Formula; Symmetry; Functional; Phonon energy ħω below which 50% of the resistivity ρ(77 K) arises [meV]
Hf2NbC3; P-3m1; r²SCAN; 17